{"compound": "chromous orthosilicate", "space_group": "P42/mcm", "method": "r²SCAN+U", "formation energy per atom [eV/atom]": -2.4}
{"compound": "Fe4GeO8", "space_group": "R3m", "method": "r²SCAN+U", "formation energy per atom [eV/atom]": -1.5}